Calculated properties

| formula | symmetry | system | theory | remark | result |
|---|---|---|---|---|---|
| Zn2SeS | P-4m2 | (100) surface | r2SCAN+rVV10 | - | surface energy 0.61 J/m² |
| CdIn2SiAs4 | I-4 | - | r2SCAN+rVV10 | - | bulk modulus 65 GPa |
| ordered Ge0.875Si0.125 | P-43m, cubic | (100)-oriented surface | r2SCAN | - | surface energy 1.16 J/m² |
| Ag3NbTe2Se2 | Cmm2, orthorhombic | - | r2SCAN+rVV10 | - | calculated band gap 1.19 eV |
| LiNdTiO4 | P4/nmm, tetragonal | - | DD-r2SCANH | 4f levels left out | calculated band gap 4.92 eV |
| Pd6ZnBi | P4/mmm, tetragonal | - | r2SCAN | - | shear modulus 39 GPa; Young's modulus 109 GPa |
| β-germanium disulfide | - | Ag substitutional on Ge | the study of a defect (r2SCAN+rVV10, against HSE06's band edges) | - | defect's formation energy in mid-gap, under the growth that favours it 1.67 eV |
| RbK2CrO4 | Fmm2 | - | r2SCAN+U | - | bulk modulus 32 GPa |